Ir2TiY [P4/mmm]
functional: r2SCAN+D3(BJ)
theoretical energy gap: 0.00 eV

ordered SiS0.5Se1.5 [C2]
functional: PBEsol0
theoretical energy gap: 4.02 eV

Bi2RuFeLa6 [R3m]
functional: hybrid DFT (HSE06)
theoretical energy gap: 0.00 eV

SbScS2Te [Cm]
functional: AK13
theoretical energy gap: 1.36 eV

LaSrPTe [R3m]
functional: DFT (LDA)
theoretical energy gap: 0.79 eV

ZnBeI3Br [P1]
functional: SCAN0
theoretical energy gap: 5.13 eV

Sr3W2O9 [R-3m]
functional: r2SCAN+D3(BJ)
theoretical energy gap: 3.03 eV

Zr3Y [P63/mmc]
functional: optPBE-vdW
theoretical energy gap: 0.00 eV

AuNb2C [R3m]
functional: rev-vdW-DF2
theoretical energy gap: 0.00 eV

Mg3SSe2 [Immm], biaxial ε_∥ = -1%, (001) plane
functional: DD-RSH-CAM
theoretical energy gap: 3.09 eV

Be7CdS5Se3 [P3m1], biaxial ε_∥ = +0.5%, (0001) plane
functional: DFT (LDA)
theoretical energy gap: 1.83 eV

MgLu2Al7 [P-4m2]
functional: HISS
theoretical energy gap: 0.00 eV

Cs2MoF5 [P4/mmm], +0.75% biaxial strain in the (001) plane
functional: r2SCANh
remark: not the ground state
theoretical energy gap: 3.06 eV

BiAl2SbO8 [Immm]
functional: TASK
theoretical energy gap: 1.42 eV

wakefieldite (VYO4)
functional: SOGGA11-X
theoretical energy gap: 6.71 eV
expt.: band gap 3.7 eV (host lattice of activated phosphor)

In3BPSb3 [R3m]
functional: hybrid DFT (HSE06)
theoretical energy gap: 0.00 eV